formula	space group	system	functional	band gap of the bands used, in HSE06 with spin-orbit coupling [eV]
α-GeTe	R3m	temperature: 300, bands: hse06, carriers: electrons, doping: 19	r²SCAN's bands fitted to HSE06's (with spin-orbit coupling)	0.61
Te4S	P3_221, No. 154	temperature: 300, bands: hse06, carriers: holes, doping: 19	r²SCAN's bands fitted to HSE06's (with spin-orbit coupling)	0.90
BaMg2Bi2	P-3m1, No. 164	temperature: 900, bands: hse06, carriers: holes, doping: 19	r²SCAN's bands fitted to HSE06's (with spin-orbit coupling)	0.44
hexagonal molybdenum ditelluride	-	-	r²SCAN's bands fitted to HSE06's (with spin-orbit coupling)	1.15